formula & symmetry & method & result \\
\hline
orthorhombic Ba2NO3Ta & Cmcm & DFT-r2SCAN & n(N 2p) per atom summed over filled states 4.3; occupied N 2p band center relative to the valence band maximum -2.22 eV \\
Y4Ge5Si2 & P2/m & DFT-r2SCAN & n(Si 3p) per atom summed over filled states 2.9; Si 3p-band center vs. EF (occupied states) -4.12 eV \\
hexagonal Bi2Ho6Rh & P-62m & r2SCAN+rVV10 & n(Ho 5d) per atom summed over filled states 2.1; Ho 5d-band center vs. EF (occupied states) -1.88 eV; n(Rh 4d) per atom summed over filled states 8.3; Rh 4d-band center vs. EF (occupied states) -2.72 eV; n(Bi 6s) per atom summed over filled states 1.6; Bi 6s-band center vs. EF (occupied states) -11.46 eV \\
trigonal F6FeRh & P-31c & r2SCAN+U & n(Fe 3d) per atom summed over filled states 5.5; occupied Fe 3d band center relative to the valence band maximum -6.83 eV; n(Rh 4d) per atom summed over filled states 7.0; occupied Rh 4d band center relative to the valence band maximum -1.84 eV; n(F 2p) per atom summed over filled states 5.6; occupied F 2p band center relative to the valence band maximum -4.35 eV \\
monoclinic zinc diacetate dihydrate (C4H10O6Zn) & C2/c & r2SCAN+rVV10 & n(O 2p) per atom summed over filled states 4.9; occupied O 2p band center relative to the valence band maximum -3.27 eV \\
BaFe(PO4)2 & C2/m & r2SCAN+U & n(Ba 5p) per atom summed over filled states 6.0; Ba 5p-band center vs. EF (occupied states) -10.25 eV; n(Fe 3d) per atom summed over filled states 5.6; Fe 3d-band center vs. EF (occupied states) -5.84 eV; n(P 3p) per atom summed over filled states 1.0; P 3p-band center vs. EF (occupied states) -4.87 eV \\
orthorhombic Ca3MoN3 & Cmcm & DFT-r2SCAN & n(Mo 4d) per atom summed over filled states 4.5; Mo 4d-band center vs. EF (occupied states) -3.63 eV; n(N 2p) per atom summed over filled states 4.5; N 2p-band center vs. EF (occupied states) -3.72 eV \\
Ti3Cu4Ga4 & Immm & DFT-r2SCAN & n(Ti 3d) per atom summed over filled states 2.9; Ti 3d-band center vs. EF (occupied states) -1.69 eV; n(Cu 3d) per atom summed over filled states 9.7; Cu 3d-band center vs. EF (occupied states) -3.45 eV; n(Ga 4s) per atom summed over filled states 1.2; Ga 4s-band center vs. EF (occupied states) -7.10 eV \\
Gd(OH)2I & P21/m & r2SCAN+rVV10 & n(Gd 5d) per atom summed over filled states 1.2; occupied Gd 5d band center relative to the valence band maximum -4.22 eV; n(Gd 4f) per atom summed over filled states 7.1; occupied Gd 4f band center relative to the valence band maximum -4.53 eV; n(O 2p) per atom summed over filled states 4.9; occupied O 2p band center relative to the valence band maximum -4.55 eV \\
Sc2CoZnC & P4/mmm & DFT-r2SCAN & n(C 2p) per atom summed over filled states 3.5; C 2p-band center vs. EF (occupied states) -4.04 eV \\
Ti8Sn2C3N3 & P-3m1 & DFT-r2SCAN & n(Ti 3d) per atom summed over filled states 2.7; Ti 3d-band center vs. EF (occupied states) -3.19 eV; n(Sn 5s) per atom summed over filled states 1.4; Sn 5s-band center vs. EF (occupied states) -8.10 eV; n(Sn 5p) per atom summed over filled states 2.8; Sn 5p-band center vs. EF (occupied states) -4.06 eV \\
cubic NdPd3S4 & Pm-3n & DFT-r2SCAN & n(Nd 5d) per atom summed over filled states 1.8; n(Pd 4d) per atom summed over filled states 9.0; Pd 4d-band center vs. EF (occupied states) -3.20 eV; n(S 3p) per atom summed over filled states 4.5; S 3p-band center vs. EF (occupied states) -4.29 eV \\